DFT results

amorphous SiO2 with 4.1 OH per nm², reaction O-H* + CoCp(CO)2 → O-Co(CO)2* + CpH (CoCp(CO)2 = dicarbonyl(cyclopentadienyl)cobalt) at a full inhibitor layer of acetic acid (bound by AcOH + OH* → C2H3O2* + H2O; 3.4 per nm²), 1.45 nm² cell, gas at 10 Pa
functional: transition-state theory on r2SCAN+rVV10
remark: not checked against measurements; from a constrained structure, not a true saddle; one patch of a glass that a learned potential made; the slab has a lower form; with estimated vibrations
log10(A / s⁻¹) for the reaction from the adsorbed state at 250 °C: 12.8
log10 k_fwd (k_fwd in s⁻¹, adsorbed reactant) at 250 °C: -14.6